DFT results

gas-phase abstraction Pt(MeCp)(CH3)3 + Cl → Pt(cyclo[C(CH2)CHCHCHCH])(CH3)3 + HCl / ωB97X-D3(BJ) / Hirshfeld charge on the Pt in the first product 0.49 e / Cl-H distance (new bond in the second product) 1.28 Å / Cl-H Mayer bond order (new bond in the second product) 0.99 / Hirshfeld charge on the Cl in the second product -0.13 e
formation of PtCl(CO)2 and SiH3Cl from PtCl2(CO)2 and SiH3 via gas-phase abstraction / ωB97X-D3(BJ) / Hirshfeld charge on the Pt in the first product 0.23 e / Si-Cl distance (new bond in the second product) 2.05 Å / Si-Cl Mayer bond order (new bond in the second product) 1.13 / Hirshfeld charge on the Si in the second product 0.34 e
the gas-phase abstraction PtCl2(CO)2 + CH3 → PtCl(CO)2 + CH3Cl / ωB97X-D3(BJ) / Hirshfeld charge on the Pt in the first product 0.23 e / C-Cl distance (new bond in the second product) 1.77 Å / C-Cl Mayer bond order (new bond in the second product) 0.97 / Hirshfeld charge on the C in the second product -0.08 e
the gas-phase abstraction Pt(acac)2 + H → Pt(CH3C(O)CHC(CH2)O)(acac) + H2, acac: acetylacetonate / ωB97X-D3(BJ) / Hirshfeld charge on the Pt in the first product 0.34 e / H-H distance (new bond in the second product) 0.76 Å / H-H Mayer bond order (new bond in the second product) 1.00
formation of PtF5 and SiH3F from PtF6 and SiH3 via gas-phase abstraction / ωB97X-D3(BJ) / Hirshfeld charge on the Pt in the first product 1.01 e / Si-F distance (new bond in the second product) 1.61 Å / Si-F Mayer bond order (new bond in the second product) 1.06 / Hirshfeld charge on the Si in the second product 0.43 e
gas-phase abstraction Pt(CH3)2(cod) + Cl → Pt(CH2)(CH3)(cod) + HCl, cod: 1,5-cyclooctadiene / ωB97X-D3(BJ) / Hirshfeld charge on the Pt in the first product 0.35 e / Cl-H distance (new bond in the second product) 1.28 Å / Cl-H Mayer bond order (new bond in the second product) 0.99 / Hirshfeld charge on the Cl in the second product -0.13 e